Task: estimate the r2SCAN result for a Sn_Hf-Nb_Hf pair in m-hafnium oxide.
Answer: metastable transition level above valence band (0/-1) 3.80 eV and metastable transition level above valence band (-1/-2) 3.73 eV